First-principles data

Crystal	Space group	Functional	E_f [eV atom⁻¹]
SbNbS4	Cmmm	GGA-PBE	-0.42